Computed values

| Compound | Symmetry | Case | Functional | Substitution energy E_sub [eV] |
|---|---|---|---|---|
| TiO | P-62m | Co substituting for Ti (6-fold site), 1 in 18 | DFT (PBEsol) | 4.16 |